DFT results

AlCoIrTi(110) surface [P4mm, No. 99], 8.5 Å film by SG4 => work function φ 4.58 eV
MgScPtAu [F-43m], (110) surface, 11.5 Å film by r²SCAN+SOC => work function φ 3.89 eV
PtRhTiZn(100) surface [I-4m2, No. 119], 10.0 Å film by vdW-DF2 => work function φ 4.88 eV
Au4BaLa, (11-20) slab, about 7 Å thick (on the ordered crystal's own axes), with Ag for the outermost Au by DFT-PBEsol => work function φ 3.42 eV
InLaY2(100) surface [I-4m2, No. 119], 9.5 Å film by DFT-PBEsol => work function φ 3.16 eV
FeMo2Ta3(110) surface [P4/mmm, No. 123], 6.7 Å film by DFT (r2SCAN) (remark: doubtful) => work function φ 4.72 eV
BaGa2Si2Sr2, (010) slab, about 12 Å thick (on the ordered crystal's own axes), with Ca for the outermost Ba by HISS => work function φ 3.43 eV
CuTiZr2(110) surface [P4/mmm, No. 123], 4.3 Å film by MS-PBEl => work function φ 3.76 eV
HfMoO8V2(010) surface [Cmm2, No. 35], 10.0 Å film by DFT (LDA) => work function φ 5.03 eV
gallium antimonide, (100) slab, about 14 Å thick, with As for the outermost Sb by DFT-PBEsol (remark: doubtful) => work function φ 4.34 eV
MgRh4Zn3(11-20) surface [R-3m, No. 166], 10.6 Å film by DFT-PBEsol => work function φ 4.75 eV
beta-Nb2C [P-31m], (10-10) surface, 15.6 Å film by DFT-PBEsol => work function φ 3.66 eV